DFT results

compound, symmetry, case, method, electron affinity [eV]
SnCrTe3, -, two-dimensional crystal, HSE, 4.24
Li2O, "Fm-3m, no. 225", "(1 1 1) surface plane, 13.2 Å film", GGA-PBEsol, 0.91